Simulation summary

r2SCAN molecular dynamics gives one impact of a neutral 25 eV Ar atom on Si(111):H (one H per top Si atom) after exchange of 5.2 H per nm² for Cl (incidence along the surface normal, impact parameter 1.16 Å with respect to Cl at height 2.0 Å and 1.16 Å with respect to Si at depth 0.1 Å, surface temperature 0 K, depth counted downward from the top host atom) (remark: one trajectory, not a mean) an E_kin,proj(t = 1.2 fs) of 25.01 eV, an E_kin,proj(t = 7.1 fs) of 24.94 eV, an E_kin,proj(t = 13 fs) of 24.16 eV, an E_kin,proj(t = 19 fs) of 20.35 eV, an E_kin,proj(t = 24.1 fs) of 14.73 eV and an E_kin,proj(t = 26.8 fs) of 12.75 eV.